GaGeO3 (space group P-31m); r2SCAN (remark: without LO-TO splitting); ω_max(Γ) 752 cm^-1
TaTi3Ge2 (space group I4mm, no. 107); PBEsol (remark: without LO-TO splitting); ω_max(Γ) 364 cm^-1
Ca5VO6 (space group C2/m), -2% uniaxial strain along [010]; PBEsol (remark: not the ground state; without LO-TO splitting); ω_max(Γ) 484 cm^-1
YInO2S (space group P4mm); PBEsol (remark: without LO-TO splitting); ω_max(Γ) 546 cm^-1
FrCs2TaO4 (space group I-42m, no. 121); HSE06 (remark: without LO-TO splitting); ω_max(Γ) 842 cm^-1
BaCuSn (space group P-6m2, no. 187); HSE06 (remark: without LO-TO splitting); ω_max(Γ) 177 cm^-1
WV2C2 (space group R-3m); HSE06 (remark: without LO-TO splitting); ω_max(Γ) 677 cm^-1
CsScTe2 (space group R-3m, no. 166); r2SCAN (remark: without LO-TO splitting); ω_max(Γ) 232 cm^-1